Computed values

With r²SCAN+rVV10, we obtain for the reaction O-H* + Si(OEt)4 → O-Si(OEt)3* + EtOH (first ligand exchange) on silanol-terminated SiO2(101) in the α-cristobalite structure, αOH = 4.9 OH/nm² (single silanols only) (1.63 nm² cell) a TS distance between the H and O atoms that become bonded of 1.12 angstrom, a TS distance between the Si and O atoms that become bonded of 2.06 angstrom, a transition-state interatomic distance of the O–H bond broken in the reaction of 1.30 angstrom, a transition-state interatomic distance of the Si–O bond broken in the reaction of 1.79 angstrom and a lower-bound estimate of the transition structure's imaginary frequency of 693 cm^-1.